Simulation summary

Q: What does r2SCAN meta-GGA give for orthorhombic AgAu2Zr5Hf (Fmm2, No. 42)?
A: The lattice constant a is 4.630 Å, the lattice constant b is 13.86 Å, the lattice constant c is 11.79 Å, the density is 9.975 g/cm³, the mean distance to the nearest neighbour is 2.961 Å and the shortest distance from Ag to its first shell of neighbours is 2.962 Å.